Computed values

Formula & Space group & Case & Theory & Remark & Result \\
\hline
near-interface hydrogen interstitial in Al2O3/4H-SiC(0001) & - & 5.1 Å inside 4H-SiC at interface 2 with Al2O3 (C face, (000-1)), bonds to 1 C plus 1 Si in the +1 charge state and to 3 Si in the -1 charge state & HSE06 & one site in one model; a metastable level; this method missed its lab check & ε(+1/0) − E_VBM, 4H-SiC 2.30 eV; thermodynamic charge-transition level ε(+1/0) below the conduction-band minimum of 4H-SiC 0.83 eV; ε(+1/0) − E_VBM, a-Al2O3 4.86 eV; E_CBM(a-Al2O3) − ε(+1/0) 0.58 eV; ε(0/-1) − E_VBM, 4H-SiC 1.24 eV; thermodynamic charge-transition level ε(0/-1) below the conduction-band minimum of 4H-SiC 1.89 eV \\
orthorhombic (Pca2_1) Hf0.5Zr0.5O2(001) ferroelectric capacitor with Ti-terminated TiN(111) electrodes at zero bias & - & 8 cation planes thick, ordered alloy, rock-salt TiN strained to fit the film, abrupt single-domain model, polarization counted from cubic fluorite, polarized from bottom to top, with one added H atom between cation planes 2 and 3 from the bottom, one per 79 Å², neutral cell & LDA on r2SCAN+rVV10 geometries & not checked against measurements; the defect may be spread over several sites; the film became distorted at an interface & energy to add one H relative to H2 at 0 K, uncorrected 0.47 eV \\
a-InGaZnO4 (low density, 4.75 g/cc) & - & O atom (bonded to 1 In and 2 Ga; 2.80 Å from the defect) at an O vacancy holding two H (charge 0; as two H on metals; the missing O was bonded to 1 In and 3 Zn; nearest metals Zn at 1.8 Å, In at 1.9 Å, Zn at 2.0 Å, Zn at 3.2 Å and Zn at 3.2 Å) & r²SCAN & not checked against measurements; a learned potential made the glass; includes a lasting rearrangement of the glass; with the core hole its sign may differ & O 1s binding energy shift without final-state effects, relative to the O average in the defect-free film 0.03 eV; initial-state chemical shift of the O 1s XPS binding energy from the same atom's defect-free value -0.13 eV \\
Ge1 Te1 & R3m & polar rhombohedral structure, shear on the (11-20) plane along [-1101], other stress components relaxed & r²SCAN & the structure may change to another form before the highest stress & true shear stress at a shear strain of 5.7% 1.91 GPa; true shear stress at a shear strain of 6.1% 2.03 GPa; true shear stress at a shear strain of 7% 2.22 GPa; true shear stress at a shear strain of 8.8% 2.53 GPa; true shear stress at a shear strain of 10.5% 2.70 GPa; true shear stress at a shear strain of 11.3% 2.72 GPa \\